Simulation summary

Q: What does HISS give for MgSnCu4 (No. 216)?
A: The density of states within about 0.2 eV of the Fermi energy is 0.115 states/eV per atom.